Computed values

| Compound | Space group | Theory | Bulk modulus [GPa] | expt. |
|---|---|---|---|---|
| Gd2O3 (gadolinium oxide) | Cmce, No. 64 | r2SCAN | 123 | Gd2O3 (cubic C-type, Ia-3): bulk modulus 134 GPa (pressure derivative fixed at 4) |
| AlMn2Te4 | Fd-3m, No. 227 | r2SCAN | 52 | - |
| Tc2NiRu | Cmcm | r2SCAN | 313 | - |
| AlBeNi3Si | P3m1, No. 156 | r2SCAN | 197 | - |
| L10 CuNi | - | r2SCAN | 193 | - |
| HoO4Sb | P-1, No. 2 | r2SCAN+rVV10 | 169 | - |
| B2LuO6Sc | R-3, No. 148 | r2SCAN | 168 | - |
| BiO4Sc | P2/c, No. 13 | r2SCAN | 151 | - |